{"compound": "LiRuGa2", "space_group": "Fm-3m", "method": "r2SCAN + Boltzmann transport", "remark": "this method missed its lab check", "electron-phonon resistivity ρ_e-ph at T = 295 K [μΩ cm]": 23.2, "electron-phonon resistivity ρ_e-ph at T = 373 K [μΩ cm]": 29.5, "electron-phonon resistivity ρ_e-ph at T = 673 K [μΩ cm]": 53.6}
{"compound": "gas-phase dissociation Rh(acac)(C4H6) → Rh(acac) + 1,3-C4H6", "system": "acac: acetylacetonato, ligand: butadiene", "method": "B2GP-PLYP-D3(BJ)//ωB97X-D3(BJ)", "remark": "not checked against measurements; a ground state's spin is unsure", "0 K bond dissociation energy [eV]": 3.54}
{"compound": "α-quartz silica", "system": "native oxygen interstitial, charge -1, spin 1/2, about C1 symmetry, nucleus: Si with 5 O at 1.65 to 1.82 Å, 1.82 Å from the atom with the most spin", "method": "r2SCAN on HSE06 geometries", "Voronoi spin population of the atom [electrons]": -0.011}
{"compound": "reaction Al(hfac)(CH3)* → Al(CH3)* + hfac* on Rh(111)", "system": "hfac: hexafluoroacetylacetonate", "method": "rev-vdW-DF2", "remark": "this method puts whole depositions too far uphill", "Δ_rE for separately adsorbed species [eV]": 1.12}
{"compound": "surface reaction CHCHC(a) → CHC(a) + CH(a) over Ni-terminated Ni2Si(100) (δ phase, axes b < a < c)", "method": "r2SCAN+rVV10//rev-vdW-DF2", "remark": "not checked against measurements", "Δ_rE for separately adsorbed species [eV]": 1.21}
{"compound": "initially bare TiN(100), after replacing 2.8 N per nm² by 3 F each", "system": "reaction N(surface) + 3 HF(g) → 3 F(surface) + NH3(g), 0.71 nm² cell", "method": "RPBE//r2SCAN+rVV10", "remark": "not checked against measurements; a rebuilt layer, which a real surface needn't reach", "mean energy change of the reaction on going from zero to this coverage [eV]": -2.52, "coverage-averaged reaction energy, 1.4 nm⁻² → this coverage [eV]": -2.37}
{"compound": "the reaction Ta(C2H5)(CH3)3Cl* + H* → Ta(CH3)3Cl* + C2H6* on Al-terminated Al3Ta(110)", "method": "optB88-vdW//rev-vdW-DF2", "remark": "this method puts whole depositions too far uphill", "Δ_rE for separately adsorbed species [eV]": -1.43}
{"compound": "Si-Si bond scission (Si cluster model: Si(SiH3)F2-SiH3, etchant: aqueous HO2⁻, O-O bond unbroken)", "system": "3 further explicit waters, etchant at 1 mol/L, associative path", "method": "ωB97M-V/SMD//B3LYP-D4", "remark": "this method missed its lab check", "relative Gibbs energy of the pre-reactive complex (25 °C, separated reactants as zero) [kJ/mol]": 14.8, "ΔG of the adduct intermediate with respect to the separate reactants at 25 °C [kJ/mol]": -50.2, "Gibbs energy of the second transition state relative to the separated reactants (Si-O forms, Si-Si breaks and H transfer, 25 °C) [kJ/mol]": 10.6, "G(product complex) − G(separated reactants) at 25 °C [kJ/mol]": -158.2}
{"compound": "gas-phase reaction Cu(acac)2 + HF → CuF(acac) + Hacac", "system": "acac: acetylacetonato", "method": "ωB97M(2)//PBE0-D3(BJ)", "remark": "not checked against measurements; the saddle lies below the separated products; the barrier from the reactants' complex may be much higher", "single-step enthalpy barrier at 298 K from separated reactants [kJ/mol]": 19.6}
{"compound": "gas-phase ion-pair formation e⁻ + ScCl2(OMe) → ScCl2⁻ + OCH3⁺ (rearranged) + e⁻", "method": "PBE0-D3(BJ)//ωB97X-D3(BJ)", "remark": "not checked against measurements", "thermochemical threshold at 0 K [eV]": 10.84}
{"compound": "AlN", "space_group": "P63mc", "system": "N vacancy at the threading screw (c-type) dislocation, Burgers vector [0001], line along [0001], lowest core structure found, one defect per 10.0 Å of line", "method": "r2SCAN", "remark": "this method missed its lab check in Si", "segregation energy to the dislocation with E_F at VBM + 1.18 eV, sign chosen so that positive means attraction [eV]": 3.65, "segregation energy to the dislocation with E_F at VBM + 3.33 eV, sign chosen so that positive means attraction [eV]": 4.73}
{"compound": "monoclinic hafnium oxide", "system": "substitutional phosphorus impurity at the hafnium site, net spin 0 μB at charge +1 and 1 μB at charge 0, in a metastable form at charge 0", "method": "DD-r2SCAN", "remark": "one charge is never the lowest (negative U); the host also self-traps holes; such values missed their lab check", "E_em^vert (h⁺ capture, initial q = 0) [eV]": 4.27}
{"compound": "a-InGaZnO4 at a low density of 5.53 g/cm³", "system": "Ga atom (bonded to 4 O; 2.71 Å from the defect) at an O vacancy holding two H (charge 0; as two H on metals; the missing O was bonded to 1 In, 1 Ga and 1 Zn; nearest metals Zn at 2.6 Å, In at 2.6 Å, Ga at 2.7 Å, Zn at 2.9 Å and Zn at 3.2 Å)", "method": "r2SCAN", "remark": "not checked against measurements; a learned potential made the glass; with the core hole its sign may differ", "initial-state chemical shift of the Ga 1s binding energy from its mean in the defect-free film [eV]": 0.41, "defect-induced initial-state shift in the Ga 1s binding energy of the same atom [eV]": 0.37}
{"compound": "Si(100) 2×1 with both atoms of every dimer bearing one H, and Cl in place of 6.8 H per nm²", "system": "1.18 nm² cell", "method": "HSE06//r2SCAN+rVV10", "remark": "r2SCAN+rVV10 missed its lab check on level shifts", "change in vacuum level on surface modification, aligned to the potential in the slab interior [eV]": 1.16}
{"compound": "the gas-phase reaction MoOF4 + Si(O)(OSiH3)2 → MoO(OSiF(OSiH3)2)F3", "system": "second reactant: a molecular model of a silanone, which is an Si=O; surface modeled: silica", "method": "ωB97X-D3(BJ)", "distance between the Mo and F atoms of the reacting bond in the first reactant [Å]": 1.84, "Mayer bond order (MBO) of the reactive Mo–F bond in the first reactant": 0.90, "first reactant's Hirshfeld charge on molybdenum [e]": 1.13}
{"compound": "S replacing Cu at the (112)[1-10] STGB in θ-CuAl2", "system": "substituting for Cu 1.7 Å from the boundary plane, one solute atom per 0.83 nm²", "method": "r2SCAN", "remark": "not checked against measurements; the solute relaxes over 1 Å off that site", "segregation energy from substitutional solution in the CuAl2 bulk (negative when the solute is bound) [eV]": -0.55}